| Crystal | Symmetry | Case | Theory | Remark | Result |
|---|---|---|---|---|---|
| alpha-Al₂O₃ | - | Coᵢ center, charge +2, spin 3/2, about Ci symmetry, nucleus: Al with 6 O at 1.83 to 2.01 Å, 3.69 Å from the atom with the most spin, mean of 2 alike | hybrid DFT (HSE06) | - | Voronoi spin population of the atom 0.002 electrons; N_p↑ − N_p↓ in the atom's PAW sphere 0.001 electrons |
| reactant complex of the gas-phase ligand exchange Ru(acac)2(CO)2 + AlCl3 → Ru(acac)Cl(CO)2 + Al(acac)Cl2 | - | singlet; acac: acetylacetonate | ωB97X-D3(BJ) | - | Al–O distance (bond formed in the reaction) 1.87 angstrom; Al-O Mayer bond order (bond formed by the reaction) 0.63 |
| hexagonal N1 V1 | P6̄m2 | Niᵢ center | PBEsol on r2SCAN geometries | not checked against measurements | solution energy of Ni relative to bulk Ni 7.40 eV |
| amorphous In-Ga-Zn-O (In:Ga:Zn = 1:2:1) | - | O atom (bonded to 3 Ga; 3.92 Å from the defect) at an O vacancy holding one H (charge -1; as H on metal; the missing O was bonded to 1 In and 2 Ga; nearest metals Ga at 1.9 Å, Ga at 1.9 Å, Zn at 3.0 Å, Ga at 3.1 Å and Ga at 3.2 Å) | HSE06 on r2SCAN geometries | such values missed their lab check; a learned potential made the glass; it may ionize in a larger cell; metals trap two of the electrons, and in HSE06 such forms are almost never as stable as charge +1; includes a lasting rearrangement of the glass | NQCC C_Q for ¹⁷O 5.12 MHz |
| w-AlN | - | v_Al–Ga_Al pair, charge -2, spin 1/2, about Cs symmetry, nucleus: N with 2 Al at 1.86 Å and 1 Ga at 1.92 Å, with the most spin | DD-PBE0 on HSE06 geometries | - | ¹⁴N isotropic hyperfine coupling constant 32.7 MHz; axial part b of the ¹⁴N hyperfine interaction (A∥ = a_iso + 2b) 37.4 MHz; e²Qq/h (¹⁴N) 4.95 MHz; Voronoi spin population of the atom 0.816 electrons |
| diamond cubic Si | Fd3̄m | K_Si center, neutral, 1 unpaired electron, K relaxed off the site, 1e20 defects/cm³ | HSE06 (partly with r2SCAN force constants) + T-matrix and Boltzmann transport | the same calculation in r2SCAN missed its lab check; leaves out scattering by the defect's spin or reorientation; from a small supercell, whose images affect the defect strongly; rough, as an atom is too loosely held to be harmonic | average rate of phonon scattering by defects at 1 THz 1.0 ns⁻¹; average rate of phonon scattering by defects at 1.5 THz 8.4 ns⁻¹; average rate of phonon scattering by defects at 2 THz 80 ns⁻¹; average rate of phonon scattering by defects at 3 THz 98 ns⁻¹; average rate of phonon scattering by defects at 4 THz 190 ns⁻¹; average rate of phonon scattering by defects at 6 THz 180 ns⁻¹ |
| amorphous In-Ga-Zn-O (In:Ga:Zn = 3:2:1) | - | In atom (with a share of the trapped electrons; neighbours O at 2.13, 2.14, 2.35, 2.37 and 2.48 Å; nearest metal In at 2.98 Å; 5.54 Å from the defect) at interstitial H (charge -1; as a hydroxyl; nearest metals Ga at 2.5 Å, Ga at 2.6 Å, Ga at 2.6 Å, In at 2.8 Å and In at 2.8 Å) | DFT (r2SCAN) | not checked against measurements; a learned potential made the glass; it may ionize in a larger cell; metals trap two of the electrons, and in HSE06 such forms are almost never as stable as charge +1; includes a lasting rearrangement of the glass; without the cell's charged background, about 0.2 eV higher per unit of positive charge; with the core hole its sign may differ | initial-state In 1s binding energy relative to the average for indium in the defect-free film 0.31 eV; initial-state In 1s core-level shift (CLS) from the same atom's binding energy in the pristine structure 0.20 eV |
| reaction Ru(PhEt)* → Ru* + PhEt* on Ru(10-15) | - | PhEt: ethylbenzene | harmonic transition-state theory on r2SCAN+rVV10//rev-vdW-DF2 | the same calculation in rev-vdW-DF2 missed its lab check on barriers; an adsorbate's ring lies on the surface, and has nearly left its metal; the barrier may be too low, as DFT didn't follow the whole path | decadic logarithm of the forward rate coefficient in s⁻¹ at 200 °C 1.7; decadic logarithm of the forward rate coefficient in s⁻¹ at 300 °C 3.6; decadic logarithm of the forward rate coefficient in s⁻¹ at 400 °C 5.0 |
| ferroelectric LiTaO3 | R3c | Ba on Li's site | DD-RSH-CAM | this method missed its lab check | (0/+1) donor level above the valence band 5.91 eV; (0/+1) donor level below the conduction band 0.63 eV |
| C substituting for Si close to the interface of SiO₂ with the polar 4H-SiC surfaces | - | 5.2 Å into the amorphous SiO2 from interface 2, the C face, (000-1), of 4H-SiC against SiO2, at a site bonded to 4 O | HISS | one site in one model; the same calculation in HSE06 missed its lab check | position of the +1/0 charge transition level relative to the valence-band maximum of 4H-SiC 0.06 eV |
| fluorinated (111) facet of bixbyite-structured Y₂O₃ carrying 3.1 bridging fluorine atoms per square nanometer, after taking up 2.1 HF per square nanometer | - | removal of one surface atom as YF3(g), 1.94 nm² cell | HSE06//r2SCAN+rVV10 | not checked against measurements; an upper bound | ΔE_rem (minimum over sites found, any ligands supplied by the surface) 6.87 eV |
| hydroxylated (101) face of α-cristobalite SiO₂ with 4.9 OH nm⁻² present as single silanols | - | band of the bend of OH bonded to Hf and Si (mixed with the bend of OH bonded to Si; one mode per cell) at the reacting site after the step Hf-O-H* + AlMe3 → Hf-O-AlMe2* + CH4 (earlier: HfCl4 binds at O-H and loses Cl as HCl, then H2O replaces the grafted group's Cl with OH, releasing HCl (three times)), 1.6 nm² cell | r2SCAN+rVV10 | such values missed their lab check in r2SCAN+rVV10; the product may have lower forms | harmonic frequency ω 1082 1/cm |
| CuAu-I ordered InGaAs₂ | P4̄m2 | Ag_Ga center, net spin 0 μB at charge 0 and 1 μB at charge -1 | DD-r2SCAN | the spin is unsure | offset ΔQ of the potential energy curve minima for charge states 0 and -1 1.30 amu^½ Å; largest atomic displacement between the 0 and -1 charge states 0.04 angstrom |
| IrO₂(110)-supported Cu_3 cluster (bare support) | - | lowest form found, unreacted with the surface | DFT-PBEsol | the same calculation in r2SCAN+rVV10 missed its lab check; the thin slab distorts | energy per atom relative to the bulk metal 0.55 eV; per-atom atomization energy of the supported cluster, to free atoms and the bare surface 3.53 eV |
| initially bare NiSi(010), in the setting Pnma, whose b is the shortest axis, after adsorbing 14.2 N per nm² | - | reaction NH3(g) → N(surface) + 3/2 H2(g), 1.13 nm² cell | r2SCAN+rVV10 | not checked against measurements; a rebuilt layer, which a real surface needn't reach; the starting surface has a lower form | average reaction energy from zero to this coverage -0.03 eV |
| the reaction SiH3N(CH3)2* → N(CH3)2* + SiH3* on Si-terminated CoSi2(111) precovered with 5.4 Co per nm² | - | 1.12 nm² cell | harmonic transition-state theory on optB88-vdW//rev-vdW-DF2 | the same calculation in rev-vdW-DF2 missed its lab check on clean surfaces' barriers; an adsorbed state may be short-lived; it may split as it lands; may be too fast, as any rise to the separated fragments isn't counted | decadic logarithm of the forward rate coefficient in s⁻¹ at 200 °C -0.5; decadic logarithm of the forward rate coefficient in s⁻¹ at 300 °C 2.0; decadic logarithm of the forward rate coefficient in s⁻¹ at 400 °C 3.8 |